Calculated properties

Within rVV10, Ge₄PbSTe₄ (space group R3m, #160) is found to have an electron effective mass m* of 0.23 mₑ.

Br₂CdHNa (space group Pmmm, #47) was studied in PBEsol+D3(BJ), where its electron effective mass m* equals 0.35 mₑ.

Within SCAN, GaSb₂Sc (space group P3m1, #156) (remark: doubtful) is found to have an electron effective mass m* of 0.07 mₑ.

CO₄Si (space group C222₁, #20) was studied in PBEsol, where its electron effective mass m* equals 0.57 mₑ.